DFT results

Q: What does r²SCAN+rVV10 give for the band of the Ru-O stretch of O bonded to Mo and Ru (mixed with the Mo-Cl stretch of Cl bonded to Mo; the higher in wavenumber of 2 such; one mode per cell) at the reacting site before the step MoO2Cl* → MoO2* + Cl* (earlier: MoO2Cl2 dissociates at its bond to Cl) on pristine Ru(0001) slab (cell area 1.0 nm²) (remark: such values missed their lab check in r2SCAN+rVV10)?
A: The harmonic wavenumber is 433 cm-1.

Q: What does r²SCAN+rVV10 give for the band of the O-H stretch of hydrogen-bonded OH bonded to Si (the higher in wavenumber of 2 such; one mode per cell) at the reacting site before the step O-H* + SiMe3(OMe) → O-SiMe2(OMe)* + CH4 on amorphous SiO2 with 4.1 OH per nm² (1.5 nm² cell) (remark: such values missed their lab check in r2SCAN+rVV10; one small patch, and a learned potential made the glass)?
A: The harmonic wavenumber is 3609 cm-1 and the harmonic wavenumber with D in place of H is 2627 cm-1.

Q: What does r²SCAN give for the Si–Sc complex (Si_Zr–Sc_Zr) in m-zirconium dioxide (charge -1, C1 symmetry, local vibrational mode: the 2nd highest of 3) (remark: its lab check passed, but had no case like this)?
A: The harmonic wavenumber is 873 cm-1 and the harmonic wavenumber (³⁰Si in place of ²⁸Si at the defect's Si) is 870 cm-1.

Q: What does RPBE at r²SCAN's lattice give for the Y–C complex (Y_Al–C_Al) in α-aluminum oxide (No. 167) (charge +2, C1 symmetry, local vibrational mode: the 2nd highest of 3) (remark: its lab check passed, but had no case like this)?
A: The harmonic wavenumber is 1379 cm-1.

Task: estimate the rev-vdW-DF2 result for the band of the bend of OH bonded to Hf (one mode per cell) at the reacting site before the step O-H* + RuCp2 → O-Ru(C5H5)* + CpH on hydroxylated monoclinic HfO2(-111) with terminal and bridging OH densities of 2.3 and 2.3 nm⁻² respectively (cell area 1.3 nm²) (remark: such values missed their lab check in r2SCAN+rVV10).
Answer: harmonic wavenumber 683 cm-1

Task: estimate the r²SCAN result for the F–Mg complex (F_i–Mg_Si) in 4H-silicon carbide (4H polytype, charge 0, Cs symmetry, local vibrational mode: the 4th highest of 6, mostly of atoms other than the defect's F and Mg, in a phonon gap) (remark: its lab check passed, but had no case like this).
Answer: harmonic wavenumber 695 cm-1 and harmonic wavenumber (²⁶Mg in place of ²⁴Mg at the defect's Mg) 694 cm-1

Q: What does r²SCAN give for the vacancy–S complex (V_Ga–S_As) in zinc-blende gallium(III) arsenide (No. 216) (charge 0, C3v symmetry, local vibrational mode: the only one, 2-fold degenerate) (remark: the ground state's spin is unsure; a nearby empty level may soften the modes too much; another spin is lower in r2SCAN; may lie within the host's longitudinal optical band)?
A: The harmonic wavenumber is 298 cm-1, the harmonic wavenumber (64-site cell, one k-point) is 301 cm-1 and the harmonic wavenumber (³⁴S in place of ³²S at the defect's S) is 291 cm-1.

Q: What does HSE06 at r²SCAN's lattice give for the O–O complex (O_P–O_P) in cubic indium(III) phosphide (No. 216) (charge +2, C2v symmetry, local vibrational mode: the 3rd highest of 6, shared by the defect's O and O) (remark: the structure may be metastable in r2SCAN)?
A: The harmonic wavenumber (64-site cell, one k-point) is 392 cm-1.